1. K2BaCe3O8 in R3m: r2SCAN shifted to the HSE06 gap E_onset (direct absorption, α = 1/μm) 4.30 eV, computed absorption edge offset above Eg 0.15 eV, E_onset (direct absorption, α = 10/μm) 4.52 eV, direct-transition absorption coefficient α(589 nm) 0.00 per μm, η_max of an ideal 0.5 μm thick solar cell (direct transitions only) 0.0 %
2. Ca₁₀V₃O₁₂(PO₄)₃F₂ in P6̄: r2SCAN shifted to the HSE06 gap E_onset (direct absorption, α = 1/μm) 5.54 eV, computed absorption edge offset above Eg 0.02 eV, E_onset (direct absorption, α = 10/μm) 5.74 eV, direct-transition absorption coefficient α(589 nm) 0.00 per μm, η_max of an ideal 0.5 μm thick solar cell (direct transitions only) 0.0 %